| formula | system | functional | remark | stable charge with the Fermi level at the VBM of amorphous InGaZn4O7 [e] | stable charge with the Fermi level at the CBM of amorphous InGaZn4O7 [e] |
|---|---|---|---|---|---|
| Zn-on-Hf substitutional defect near the amorphous HfO2/amorphous InGaZn4O7 heterointerface | a-HfO2 side, 5.9 Å from interface 1, site with 6 O nearest neighbors | TASK | one site in one model; shallow levels aren't counted; includes a wider rearrangement of the stack | 0.00 | -2 |
| C-on-O substitutional defect near the amorphous Al2O3/amorphous InGaZn4O7 heterointerface | z = 0.3 Å into amorphous Al2O3, with z = 0 at interface 1 | HSE06 | one site in one model; shallow levels aren't counted; includes a wider rearrangement of the stack; its depth differs with its charge | 6 | 2 |